Task: estimate the PBEsol on HSE06 geometries result for an Al antisite on the N site (AlN) in wurtzite aluminum nitride (P63mc, No. 186) (charge 0, spin 1, about C3v symmetry, nucleus: Al with 3 N at 1.90 Å and 1 Al at 2.29 Å, 2.29 Å from the atom with the most spin).
Answer: quadrupole coupling eQVzz/h of ²⁷Al 0.14 MHz and net spin on the atom (in its Voronoi cell) -0.001 electrons

Q: What does HSE06 give for C on the O site next to N on the O site (CO–NO) in alpha-alumina (R-3c, No. 167) (charge 0, spin 1/2, about C1 symmetry, nucleus: Al with 5 O at 1.86 to 2.02 Å and 1 C at 1.94 Å, 1.94 Å from the atom with the most spin)?
A: The quadrupole coupling eQVzz/h of ²⁷Al is -13.2 MHz, the field-gradient asymmetry η is 0.31, the net spin on the atom (in its Voronoi cell) is 0.005 electrons, the net s spin on the atom (in its PAW sphere) is -0.003 electrons, the net p spin on the atom (in its PAW sphere) is -0.002 electrons and the net d spin on the atom (in its PAW sphere) is 0.003 electrons.